| crystal | system | functional | remark | quadrupole coupling C_Q of ¹⁷O [MHz] | field-gradient asymmetry η |
|---|---|---|---|---|---|
| a-InGaZnO4 (low density, 4.75 g/cc) | O atom (bonded to 2 In and 1 Zn; 3.74 Å from the defect) at interstitial H (charge +1; as a hydroxyl; nearest metals Ga at 2.4 Å, In at 2.7 Å, Zn at 2.9 Å, In at 2.9 Å and Zn at 3.2 Å) | r²SCAN | such values missed their lab check; a learned potential made the glass | 5.23 | 0.67 |